r2SCAN+rVV10 with HSE06 band edges predicts that Si3Ge(112) (P-4m2) [diamond structure (110)]/Ga2AsP(100) (P-4m2) [zincblende (110)], lattice match 2 (remark: not checked against measurements) has a VBM of Si3Ge relative to Ga2AsP of 0.25 eV and a CBM of Si3Ge relative to Ga2AsP of -0.69 eV. r2SCAN+rVV10 predicts that Ag(001) on Al2O3(0001) (corundum structure) has a separation between the metal and substrate slabs of 2.20 Å. HSE06 gives O in place of As at the interface of AlAs on GaAs(001) (1.56×10¹⁴ per cm²) (remark: a nearly equal site gives another shift) an impurity segregation energy (interface minus bulk GaAs) of -1.02 eV, an impurity segregation energy (interface minus bulk AlAs) of -0.03 eV, an E(dopant in AlAs) − E(dopant in GaAs) of -1.00 eV and a band offset shift (AlAs − GaAs) of 0.03 eV. r2SCAN+rVV10 predicts that Li(111) (Im-3m) grown on HfS2(0001) (P-3m1) (remark: this method failed a lab check: work of separation) has an ideal work of separation of 1.43 J/m2. r2SCAN with HSE06 band edges gives the largely disordered Pb/ZrO2 interface, with 2 O/nm² at the interface (remark: a learned potential made the glass; doubtful) a p-type Schottky barrier height of 3.43 eV. r²SCAN gives the ZrC/AlGaN2(000-1) metal-semiconductor junction an interface energy per unit area of -0.55 J/m2. r2SCAN+rVV10 with HSE06 band edges gives a V3Si(110) (Pm-3n) contact on RbTmS2(10-11) (R-3m) (remark: this method failed a lab check: a barrier's change between two metals on one substrate; 4f levels left out) an n-type Schottky barrier height of 0.49 eV and a p-type Schottky barrier height of 2.69 eV. r2SCAN with HSE06 band edges predicts that the Y2C/Ge(111) metal-semiconductor junction (remark: this method failed its lab check) has an n-type Schottky barrier height of 0.47 eV and a p-type Schottky barrier height of 0.19 eV.